Computed values

formula & case & theory & remark & C 1s core ionization energy (relative to the vacuum level of the surface with no adsorbate, calibrated using one experimental peak) [eV] \\
\hline
α-cristobalite SiO2(101) with 4.9 single silanols per nm² & C atom (in C5H14InO; bonded to H, O and 2 C) of reacted InMe2(OiPr) (turned into C5H14InO (with H from the slab, on O)), coverage 0.61 per nm² & r²SCAN ΔSCF on r²SCAN+rVV10 geometries & its lab check passed, but had no case like this; other products may be lower & 292.73 \\